| crystal | symmetry | functional | result |
|---|---|---|---|
| TlMo2O2Cl7 | P-1 | r²SCAN+U+rVV10 | mean Bader basin volume (Tl) 29.9 Å³; mean Bader basin volume (Mo) 11.6 Å³; mean Bader basin volume (O) 18.0 Å³; mean Bader basin volume (Cl) 27.8 Å³ |
| strontium gold phosphide (Sr$_8$Au$_2$P) | P$\bar{1}$ | r²SCAN | mean Bader basin volume (Sr) 38.1 Å³; mean Bader basin volume (Au) 56.5 Å³; mean Bader basin volume (P) 47.6 Å³ |
| rubidium silver bromide (RbAg$_2$Br$_3$) | Cmcm | r²SCAN+rVV10 | mean Bader basin volume (Rb) 29.4 Å³; mean Bader basin volume (Ag) 22.4 Å³; mean Bader basin volume (Br) 36.4 Å³ |
| TaFeZn intermetallic | R$\bar{3}$m | r²SCAN | mean Bader basin volume (Ta) 16.0 Å³; mean Bader basin volume (Fe) 12.7 Å³; mean Bader basin volume (Zn) 13.0 Å³ |
| Cu$_4$O(PO$_4$)$_2$ | P$\bar{1}$ | r²SCAN+U | mean Bader basin volume (Cu) 10.4 Å³; mean Bader basin volume (P) 2.8 Å³; mean Bader basin volume (O) 13.6 Å³ |
| Fr$_4$TlSbCl$_{12}$ | P4/mmm | r²SCAN+rVV10 | mean Bader basin volume (Fr) 40.0 Å³; mean Bader basin volume (Tl) 17.4 Å³; mean Bader basin volume (Sb) 12.2 Å³; mean Bader basin volume (Cl) 31.5 Å³ |
| cesium sodium uranium sulfide (Cs$_3$NaU$_2$S$_6$) | C2/m | r²SCAN+rVV10 | mean Bader basin volume (Cs) 35.8 Å³; mean Bader basin volume (Na) 9.8 Å³; mean Bader basin volume (U) 20.0 Å³; mean Bader basin volume (S) 32.8 Å³ |
| Sc$_2$CrMn$_3$ intermetallic | P6$_3$/mmc | r²SCAN | mean Bader basin volume (Sc) 12.4 Å³; mean Bader basin volume (Cr) 19.6 Å³; mean Bader basin volume (Mn) 19.8 Å³ |
| LuCoSi | Pnma | r²SCAN | mean Bader basin volume (Lu) 13.8 Å³; mean Bader basin volume (Co) 15.2 Å³; mean Bader basin volume (Si) 18.1 Å³ |
| CaIr$_2$Al$_3$ intermetallic | Cmcm | r²SCAN | mean Bader basin volume (Ca) 14.6 Å³; mean Bader basin volume (Ir) 33.5 Å³; mean Bader basin volume (Al) 9.0 Å³ |
| Sn$_4$SiSe$_6$ | Cc | r²SCAN+rVV10 | mean Bader basin volume (Sn) 27.9 Å³; mean Bader basin volume (Si) 8.2 Å³; mean Bader basin volume (Se) 35.0 Å³ |
| barium indium tungsten oxide (Ba$_3$In$_2$WO$_9$) | Immm | r²SCAN | mean Bader basin volume (Ba) 22.3 Å³; mean Bader basin volume (In) 11.1 Å³; mean Bader basin volume (W) 8.5 Å³; mean Bader basin volume (O) 13.3 Å³ |
| U$_2$O(PO$_4$)$_2$ (diuranium oxide phosphate) | Cmce | r²SCAN+U | mean Bader basin volume (U) 17.1 Å³; mean Bader basin volume (P) 2.8 Å³; mean Bader basin volume (O) 17.1 Å³ |
| yttrium cobalt germanide (Y$_2$Co$_3$Ge) | P6$_3$/mmc | r²SCAN | mean Bader basin volume (Y) 14.8 Å³; mean Bader basin volume (Co) 16.1 Å³; mean Bader basin volume (Ge) 20.8 Å³ |
| ZrNiP2 | Pnma | r²SCAN | mean Bader basin volume (Zr) 13.2 Å³; mean Bader basin volume (Ni) 11.1 Å³; mean Bader basin volume (P) 18.3 Å³ |
| Pu$_2$BrCl$_4$ | R$\bar{3}$m | r²SCAN+U | mean Bader basin volume (Pu) 22.2 Å³; mean Bader basin volume (Br) 42.0 Å³; mean Bader basin volume (Cl) 28.8 Å³ |
| rubidium copper protactinium selenide (RbCuPaSe$_3$) | Cmcm | r²SCAN+rVV10 | mean Bader basin volume (Rb) 27.5 Å³; mean Bader basin volume (Cu) 14.8 Å³; mean Bader basin volume (Pa) 20.9 Å³; mean Bader basin volume (Se) 34.4 Å³ |
| BaRu4P12 | Im-3 | r²SCAN | mean Bader basin volume (Ba) 20.6 Å³; mean Bader basin volume (Ru) 15.3 Å³; mean Bader basin volume (P) 15.6 Å³ |
| ZnAl$_3$ intermetallic | R$\bar{3}$m | r²SCAN | mean Bader basin volume (Zn) 16.5 Å³; mean Bader basin volume (Al) 15.3 Å³ |
| C$_8$H$_9$Cl$_2$NO$_4$ | P$\bar{1}$ | r²SCAN+rVV10 | mean Bader basin volume (C) 7.9 Å³; mean Bader basin volume (H) 4.8 Å³; mean Bader basin volume (O) 16.3 Å³; mean Bader basin volume (N) 12.7 Å³; mean Bader basin volume (Cl) 28.5 Å³ |
| double perovskite La₂NiRuO₆ | - | r²SCAN+U | mean Bader basin volume (La) 17.3 Å³; mean Bader basin volume (Ni) 8.4 Å³; mean Bader basin volume (Ru) 10.4 Å³; mean Bader basin volume (O) 11.6 Å³ |
| cubic silver phosphate | - | r²SCAN | mean Bader basin volume (Ag) 18.3 Å³; mean Bader basin volume (P) 2.9 Å³; mean Bader basin volume (O) 12.8 Å³ |
| Ni2FeGeO6 | P1 | r²SCAN+U | mean Bader basin volume (Ni) 8.1 Å³; mean Bader basin volume (Fe) 7.7 Å³; mean Bader basin volume (Ge) 6.2 Å³; mean Bader basin volume (O) 11.0 Å³ |
| Sc$_3$Al$_5$ intermetallic | Pnma | r²SCAN | mean Bader basin volume (Sc) 12.4 Å³; mean Bader basin volume (Al) 22.4 Å³ |